Calculated properties

DD-PBE0 on HSE06 geometries predicts that F(N)–Fe(Ga) in GaN (charge +1, spin 2, about Cs symmetry, nucleus: N with 3 Ga at 1.91 to 1.94 Å and 1 Fe at 1.95 Å, 1.95 Å from the atom with the most spin) has a ¹⁴N Fermi contact hyperfine constant of 2.16 MHz, a dipolar hyperfine coupling T of ¹⁴N (A∥ = A_iso + 2T) of 0.55 MHz, a ¹⁴N quadrupole coupling constant e²qQ/h of -1.18 MHz and an atomic spin population (Voronoi partitioning) of 0.099 electrons.
PBEsol predicts that PbTiO3 perovskite ((110) film at 0% biaxial strain, space group P1, pseudocubic axes a ≤ b) (remark: not checked against measurements) has an a-axis lattice constant of 3.862 Å, a cell parameter along the b axis of 4.088 Å, a lattice constant c of 3.991 Å, a cell volume per formula unit of 63.01 Å³, a ⟨B–X–B⟩ angle (B = octahedral cation, X = bridging anion) of 166.7 deg and a largest departure of a unit-cell angle from 90° of 0.4 deg.
r2SCAN on r2SCAN+rVV10 geometries predicts that a surface O atom (bonded to 2 H and 2 La; donating 2 H bonds to O; 0.3 Å above the adsorbate-free surface's top heavy atom) beside intact adsorbed hexafluoroacetylacetone (enol) on hydroxyl-covered hexagonal La2O3(0001) bearing 10.0 OH groups per square nanometer (coverage 0.83 per nm²) (remark: one of several forms of this termination; the surface is metastable, as it has a lower form; a bond of the surface opens) has a Bader atomic charge q(O) in the electronic ground state of -1.36 e.
r2SCAN on HSE06 geometries predicts that Mn(Ti) in antiferrodistortive SrTiO3 (charge 0, spin 3/2, about C1 symmetry, nucleus: Mn with 6 O at 1.86 to 1.96 Å, part of the defect and with the most spin) (remark: not checked against measurements; some of the distortion may be the host's own; its structure isn't quite that of the measured centre) has an e²Qq/h (⁵⁵Mn) of 0.94 MHz.
r2SCAN ΔSCF on r2SCAN+rVV10 geometries gives a surface O atom (bonded to H and Si, and to Ga of the adsorbate; donating an H bond to O; level with the adsorbate-free surface's top heavy atom) beside intact adsorbed Ga2Cl6 on hydroxylated α-cristobalite SiO2(101) (single silanols, 4.9 OH/nm²) (coverage 0.61 per nm²) (remark: its lab check passed, but had no case like this; partly dissociated, with a bond stretched by over 18%) an O 1s core ionization energy (relative to the vacuum level of the surface with no adsorbate, calibrated using one experimental peak) of 540.01 eV, an O 1s binding energy shift relative to the substrate peak of 2.04 eV, an O 1s core-level shift excluding final-state screening, relative to the same line of the substrate of 2.06 eV and a relaxation contribution to the O 1s chemical shift with respect to the substrate peak of -0.02 eV.
CCSD(T)//ωB97X-D3(BJ) predicts that the gas-phase reaction e + ZrCl4(OH2) → H2O⁺ + ZrCl4 + 2e (remark: not checked against measurements) has a thermochemical threshold at 0 K of 13.16 eV.
HSE06 predicts that Hf(Ge) in alpha-quartz GeO2 in P3_121, No. 152 (charge +1, spin 1/2, about C1 symmetry, nucleus: O with 2 Ge at 1.71 to 1.75 Å, 2.83 Å from the atom with the most spin) has a ¹⁷O principal hyperfine coupling constant (smallest in magnitude) of 7.70 MHz, a ¹⁷O HFC principal value A_ii (second largest in magnitude) of 7.84 MHz, a principal component of A(¹⁷O) with the largest absolute value of -10.8 MHz and an A_iso^core(¹⁷O) of 5.03 MHz.
r2SCAN+rVV10 predicts that the ligand transfer F* + SiHCl(CH3)2 → Cl* + SiHF(CH3)2, which hands Cl to a top Zn atom (originally bonded to 5 F) on ZnF2(110) (1.65 nm² cell) (remark: not checked against measurements) has a ΔE of the deepest bound state found vs. the separated reactants of -1.88 eV and a reaction energy from the most stable bound state found to the separated products of 1.21 eV.